Calculated properties

GGA-PBEsol run on SrPbCl4 [R-3m] (remark: doubtful: it includes the strain energy of another functional's geometry) finished: formation energy = -1.87 eV/atom
r2SCAN meta-GGA run on CaI₂ [#58], uniaxially strained by +1.6% along [010] finished: lowest optical phonon at the zone centre (negative if imaginary) = 32.09 cm⁻¹, mean electronic relative permittivity = 3.547, long-wavelength refractive index (mean over directions) = 1.883 [experimental value: unstrained CaI2 (P-3m1): refractive index = 1.8 (at 410 nm)]